* Ca-In-Sn compound CaInSn in P6₃mc: r²SCAN volume 30 Å³/atom
* beryllium tungsten nitride BeWN₂ in R3m: r²SCAN density 10.34 g/cm³, energy above competing phases -89 meV/atom, cohesive energy 6.25 eV/atom
* titanium(III) oxide in Immm: r²SCAN shear modulus 99 GPa, Young's modulus 254 GPa; vs observed: Ti2O3 (R-3c): shear modulus 94.5 GPa
* yttrium gold antimonide Y₃Au₃Sb₄ in I4̄3d: r2SCAN+rVV10 net magnetic moment 0.0 μB/atom
* In2SnSe3 in P-3m1: r2SCAN+rVV10 shear modulus 19 GPa, Young's modulus 50 GPa
* indium aluminum nitride InAl₃N₄ in Pmn2₁, temperature: 300, grain: 20: HSE lattice thermal conductivity in its best direction at 300 K by the Boltzmann equation in HSE06 83.68 W/(m K), mean lattice thermal conductivity with one isotope of each element at 300 K by the Boltzmann equation in HSE06 79.80 W/(m K), share of the heat-carrying phonons' scattering that is by four-phonon collisions at 300 K by the Boltzmann equation in HSE06 2.0 %, free path beyond which half of the heat is carried at 300 K by the Boltzmann equation in HSE06 791.2 nm, lattice thermal conductivity along a at 300 K by the Boltzmann equation in HSE06 83.38 W/(m K), lattice thermal conductivity along b at 300 K by the Boltzmann equation in HSE06 71.49 W/(m K)
* manganese cobalt germanide Mn₆Co₅Ge in Cmmm: r²SCAN bulk modulus 104 GPa
* CHB in P4/nmm, temperature: 300: r2SCAN+rVV10 mean lattice thermal conductivity with one isotope of each element at 300 K by the Boltzmann equation in r2SCAN 156.37 W/(m K), share of the heat-carrying phonons' scattering that is by four-phonon collisions at 300 K by the Boltzmann equation in r2SCAN 11.7 %, free path beyond which half of the heat is carried at 300 K by the Boltzmann equation in r2SCAN 84.3 nm
* SnIrO4 in Cmmm: r²SCAN theoretical band gap 0.0 eV
* cesium gallium phosphide CsGaP₂ in P2₁: r²SCAN net magnetic moment 0.0 μB/atom
* CsBaBiUO7 in Imma, temperature: 900, bands: hse06, carriers: electrons, doping: 19: phonons at Γ and the response to a field (r2SCAN) static permittivity, as AMSET was given it 16.9, polar phonon's effective energy 42 meV
* HfTa3C4 in Pm-3m: r²SCAN formation energy -0.8 eV/atom
* magnesium cadmium antimonide MgCdSb₂ in P2₁2₁2₁, temperature: 900, bands: hse06, carriers: holes, doping: 19: strained cells' stresses (r2SCAN) longitudinal modulus, as AMSET was given it 72 GPa
* lanthanum titanium oxide LaTi₇O₁₂ in P1: r2SCAN+U bulk modulus 192 GPa
* RuNOF3 in Aea2: the Bethe-Salpeter equation for an X-ray absorption spectrum (on r2SCAN's bands) cross-section at the first peak of the O K edge by the Bethe-Salpeter equation 7.14 Mb
* Ba-Pr-Cu compound BaPr₃Cu₄ in P3m1: r2SCAN+rVV10 density 6.17 g/cm³, energy above competing phases 76 meV/atom, states at Fermi level 0.69 per eV per atom
* titanium nitride bromide in P4/nmm: r2SCAN+rVV10 formation energy -1.6 eV/atom
* Sr₂AgCu₂V₃O₁₂ in I4₁/a, temperature: 300: r²SCAN share of the heat-carrying phonons' scattering that is by four-phonon collisions at 300 K by the Boltzmann equation in r2SCAN 12.2 %, free path beyond which half of the heat is carried at 300 K by the Boltzmann equation in r2SCAN 7.1 nm
* Hf2IrAl3 in P63/mmc: r²SCAN density 10.50 g/cm³, energy above competing phases -22 meV/atom, cohesive energy 5.89 eV/atom, states at Fermi level 0.54 per eV per atom
* Na₁₀CaPdSc₆O₁₆ in C2/m: r²SCAN theoretical least direct gap 1.38 eV, theoretical band gap with spin-orbit coupling 0.94 eV
* barium tungsten oxide Ba₂WO₅ in I4cm: r²SCAN net magnetic moment 0.0 μB/atom
* Co-Ni-Pt compound CoNiPt in Cmcm: phonons alone in PBEsol, with the spins held in order, at 300 K phonon-limited resistivity at 300 K 3.70 μΩ cm, phonon-limited mean free path of electrons at 300 K 54.9 nm
* mercurous molybdate in P2/c: r2SCAN with independent particles and HSE06's gap Abbe number 17.2, spread of the onset of absorption between polarisations 0.31 eV, electronic permittivity by independent particles 4.07, limiting solar efficiency of a film 500 nm thick 0.0 %, absorption coefficient at 589 nm 0.00 per μm
* HgSi₂O₅ in P2₁/c: r2SCAN0 electronic permittivity 2.43, lowest optical vibration at Γ 29 cm⁻¹, highest vibration at Γ, with the longitudinal shift 1201 cm⁻¹